{"formula": "In₇As₄Sb₃", "sg": "R3", "xc": "r2SCAN", "theoretical bandgap energy [eV]": 0.00}
{"formula": "Be₃MgSe₄", "sg": "P4̄3m", "xc": "evGW0@r2SCAN", "theoretical smallest direct gap [eV]": 4.240}